Ir(111) with its terrace covered by 1.0 O per nm², etch step *IrO + *O → IrO2(g) (the Ir is an adatom, and takes O from the terrace), 1.02 nm² cell / r2SCAN+rVV10 / interatomic Ir-O distance in the activated complex (bond made by the reaction) 2.44 Å / Ir–O separation at the saddle point (shortest of 3 bonds broken in the reaction) 1.98 Å / length of the longest of 3 scissile Ir-O bonds in the transition-state geometry 3.74 Å / lower bound on the imaginary frequency of the first-order saddle point 225 cm^-1